YGe2 in Cmcm, (021) surface; DFT-r2SCAN; workfunction 4.14 eV
KSc3Te4 in R-3m; r2SCAN+rVV10; net spin moment 0.00 μ_B/atom
LaOs<sub>2</sub>Si in Cmcm; r2SCAN+rVV10; volume per atom 19.2 Å^3/atom
Cu<sub>5</sub>Al<sub>5</sub>GeO<sub>12</sub> in P2/m; r2SCAN+U+rVV10; density 5.02 g/cm^3; energy relative to the most stable decomposition products 33 meV per atom
La<sub>4</sub>YON<sub>4</sub> in C2/m, start: r²SCAN; G0W0 from r2SCAN; G0W0 quasiparticle lifetime of electrons 2 eV above the Fermi level 4.9 fs; G₀W₀ IMFP for 2 eV electrons 2.2 nm; τ<sub>h</sub> at 2 eV (G₀W₀) 15.4 fs; inelastic scattering length of holes at 2 eV in the G0W0 approximation 2.0 nm; G₀W₀ IMFP for 5 eV electrons 0.6 nm
KNa<sub>2</sub>VO<sub>4</sub>(0 0 1) surface in I-42m; DFT-r2SCAN; surface energy σ 0.67 J/m2
BaSnN<sub>2</sub> in R-3m; DFT-r2SCAN; density 7.41 g/cm^3; energy relative to the most stable decomposition products 322 meV per atom; crystal binding energy relative to isolated atoms 3.92 eV atom⁻¹
Mn<sub>4</sub>Al<sub>4</sub>Ge in P4/nmm; DFT-r2SCAN; computed energy band gap 0.00 eV